[HSE06 hybrid DFT] Pt₄Pd₃Au₅ [Cm, monoclinic]: calculated band gap = 0.00 eV
[HSE06 hybrid DFT] GaAlAsSb [Pmc21]: calculated band gap = 0.94 eV
[PBEsol+DMFT] HfMoSn2S8 [C2/m]: calculated band gap = 0.00 eV
[HSE06 hybrid DFT] Al₂SSe₂ [Cc, monoclinic]: calculated band gap = 3.68 eV
[HSE03] La2Ag2SiGa [P3m1]: calculated band gap = 0.00 eV
[HSE06 hybrid DFT] YInGaAlAs₄ [Pm, monoclinic]: calculated band gap = 1.23 eV
[DFT-LDA] Na₂YBiSe₄ [P2/m, monoclinic], constrained to the Na₂AcBiSe₄ lattice: calculated band gap = 1.33 eV
[r2SCAN meta-GGA] ordered Hf₀.₅Ti₀.₅O₂ [P2₁/m, monoclinic]: calculated band gap = 4.04 eV [experimental value: Hf0.5Ti0.5O2 (orthorhombic, Pbcn): optical gap = 3.42 eV (film, as deposited, indirect allowed transition, XPS Hf:Ti 0.48:0.52, optical absorption)]
[HSE06 hybrid DFT] Cs₂SiF₆ (cesium silicofluoride) [Fm3̄m, cubic]: calculated band gap = 9.15 eV
[HSE06 hybrid DFT] Sn₂Si₂CGe₃ [Amm2, orthorhombic], -3% [001] uniaxial strain: calculated band gap = 0.00 eV
[DFT-LDA] GeO (germanous oxide) [P2₁3, cubic]: calculated band gap = 2.50 eV
[r2SCAN meta-GGA] LaAu₂ZnGa [F222, orthorhombic]: calculated band gap = 0.00 eV